First-principles data

At the r²SCAN level, MgTaVO6 (P42nm) shows a mean electronic permittivity of 6.87.

According to r²SCAN, N-niobia has a mean electronic permittivity of 4.88.

At the r²SCAN level, alpha-thorium pyrophosphate shows a mean electronic permittivity of 2.47.